First-principles data

titanium disilicide contact to F-terminated diamond(100) by r2SCAN → interfacial energy per unit area (γ_int) -2.57 J/m2
HfZn₂ contact to 3C-SiC(110) by r2SCAN → interfacial energy per unit area (γ_int) 1.74 J/m2
HfIr₃ contact to InAlP₂(001) by r2SCAN → interfacial energy per unit area (γ_int) 0.37 J/m2
YAg contact to germanium(111) by r2SCAN → interfacial energy per unit area (γ_int) -0.98 J/m2
rhodium silicide contact to silicon(111), with segregated Ga by r2SCAN → interfacial energy per unit area (γ_int) 0.88 J/m2
Ti₃Cu₄ contact to diamond(100) by r2SCAN → interfacial energy per unit area (γ_int) 2.83 J/m2
HfSn contact to boron arsenide (001) by r2SCAN → interfacial energy per unit area (γ_int) 0.78 J/m2
V on CdS(0001) by r2SCAN → interfacial energy per unit area (γ_int) -0.54 J/m2
CuAl contact to zinc oxide (0001) by r2SCAN → interfacial energy per unit area (γ_int) -2.57 J/m2
LaGa₂ contact to AlGaAs₂(001) by r2SCAN → interfacial energy per unit area (γ_int) 0.37 J/m2
lanthanum hexaboride contact to O-terminated diamond(100) by r2SCAN → interfacial energy per unit area (γ_int) -1.78 J/m2
tantalum digermanide contact to zinc sulfide (001) by r2SCAN → interfacial energy per unit area (γ_int) 1.10 J/m2
scandium contact to CdZnTe₂(110) by r2SCAN → interfacial energy per unit area (γ_int) -1.19 J/m2
Er₂Pt contact to silicon(100) by r2SCAN → interfacial energy per unit area (γ_int) 0.19 J/m2
indium contact to cadmium selenide (0001) by r2SCAN → interfacial energy per unit area (γ_int) -0.07 J/m2
V2AlC on ZnTe(001) by r2SCAN → interfacial energy per unit area (γ_int) 0.69 J/m2
NbRh contact to InGaAs₂(110) by r2SCAN → interfacial energy per unit area (γ_int) 0.53 J/m2
Pt₃Sn contact to germanium(111) by r2SCAN → interfacial energy per unit area (γ_int) -1.47 J/m2
PdGa₅ contact to AlGaN₂(0001̄) by r2SCAN → interfacial energy per unit area (γ_int) 1.35 J/m2
titanium diboride contact to 4H-SiC(0001̄) by r2SCAN → interfacial energy per unit area (γ_int) 1.42 J/m2
Mg₂Au contact to indium phosphide (100) by r2SCAN → interfacial energy per unit area (γ_int) 0.34 J/m2
MoNi₃ contact to α-Ga₂O₃(0001) by r2SCAN → interfacial energy per unit area (γ_int) 2.12 J/m2
hafnium contact to AlGaAs₂(110) by r2SCAN → interfacial energy per unit area (γ_int) -0.37 J/m2
MoRh₃ contact to 4H-SiC(0001) by r2SCAN → interfacial energy per unit area (γ_int) 0.22 J/m2
Er₃Si₅ contact to AlGaSb₂(001) by r2SCAN → interfacial energy per unit area (γ_int) 0.36 J/m2
RhIn contact to gallium antimonide (100) by r2SCAN → interfacial energy per unit area (γ_int) 0.36 J/m2
dinickel boride contact to zinc oxide (101̄0) by r2SCAN → interfacial energy per unit area (γ_int) 1.41 J/m2
V₃Rh contact to AlGaAs₂(001) by r2SCAN → interfacial energy per unit area (γ_int) 0.79 J/m2
α-FeSi₂ contact to InAlAs₂(001) by r2SCAN → interfacial energy per unit area (γ_int) 2.08 J/m2
titanium monosilicide contact to O-terminated diamond(110) by r2SCAN → interfacial energy per unit area (γ_int) -3.01 J/m2
VPd₃ contact to β-Ga₂O₃(100) by r2SCAN → interfacial energy per unit area (γ_int) 1.44 J/m2
V2C on Si(001) by r2SCAN → interfacial energy per unit area (γ_int) 1.42 J/m2